DFT results

Calculations on an O atom (bonded to 1 Ga and 2 Zn; 2.51 Å from the defect) at an O vacancy (charge +2; the missing O was bonded to 1 In, 1 Ga and 1 Zn; nearest metals In at 1.9 Å, Zn at 2.0 Å, Ga at 2.5 Å, Ga at 3.1 Å and Ga at 3.3 Å) in InGaZnO4 (amorphous, quench rate = 270 K/ps) with r2SCAN (remark: not checked against measurements; a learned potential made the glass; without the cell's charged background, about 0.2 eV higher per unit of positive charge; with the core hole its sign may differ) yield an initial-state O 1s binding-energy shift (relative to its element's mean in the defect-free film) of 0.01 eV and an initial-state O 1s binding-energy shift (relative to the same atom without the defect) of 0.42 eV.